According to r2SCAN, cubic Gd$_3$ZnO (gadolinium zinc oxide) (Pm$\bar{3}$m, cubic) has a g(E$_F$) of 0.52 per eV per atom. At the r2SCAN level, tetragonal Ti-Ru-Al compound TiRu$_4$Al$_3$ (I4/mmm, tetragonal) shows a g(E$_F$) of 0.80 per eV per atom. At the r2SCAN level, tetragonal La-Au-Zn-Ga compound La$_2$Au$_4$ZnGa$_3$ (P$\bar{4}$m2, tetragonal) shows a g(E$_F$) of 0.53 per eV per atom. According to r2SCAN, monoclinic Ca$_2$PtSi$_2$ (calcium platinum silicide) (C2/m, monoclinic) has a g(E$_F$) of 0.34 per eV per atom. At the r2SCAN level, trigonal Ni-Cu-Al compound NiCu$_3$Al$_6$ (P3m1, trigonal) shows a g(E$_F$) of 0.26 per eV per atom. At the r2SCAN level, tetragonal Y$_2$RhIr$_4$Ge$_3$ (yttrium rhodium iridium germanide) (P$\bar{4}$m2, tetragonal) shows a g(E$_F$) of 0.43 per eV per atom. At the r2SCAN level, monoclinic La-Co-Ga compound La$_8$CoGa$_2$ (C2/m, monoclinic) shows a g(E$_F$) of 0.80 per eV per atom. At the r2SCAN level, hexagonal Sc-Pt-Zn compound Sc$_3$Pt$_3$Zn$_2$ (P6$_3$/mcm, hexagonal) shows a g(E$_F$) of 0.59 per eV per atom. According to r2SCAN, orthorhombic Sr-Ca-Pd compound Sr$_2$CaPd (Cmcm, orthorhombic) has a g(E$_F$) of 0.51 per eV per atom. At the r2SCAN level, orthorhombic Pd-Sn-Bi compound Pd$_2$SnBi (Pmmn, orthorhombic) shows a g(E$_F$) of 0.47 per eV per atom. According to r2SCAN, tetragonal Mg-Zr-Pd compound Mg$_2$ZrPd$_3$ (P4/mmm, tetragonal) has a g(E$_F$) of 0.45 per eV per atom. According to r2SCAN, orthorhombic Co-Ni-Ga compound Co$_2$NiGa$_8$ (Cmmm, orthorhombic) has a g(E$_F$) of 0.48 per eV per atom. According to r2SCAN, tetragonal Mg-Ru-Ga compound MgRuGa$_5$ (P4/mmm, tetragonal) has a g(E$_F$) of 0.28 per eV per atom. At the r2SCAN level, tetragonal Pd-Cu-Au compound PdCu$_3$Au$_4$ (P4/mmm, tetragonal) shows a g(E$_F$) of 0.30 per eV per atom. At the r2SCAN level, Nd12Re5C15 (P-62m) shows a g(E$_F$) of 0.21 per eV per atom. At the r2SCAN level, orthorhombic La-Cu-Zn compound La$_3$Cu$_9$Zn$_2$ (Immm, orthorhombic) shows a g(E$_F$) of 0.45 per eV per atom.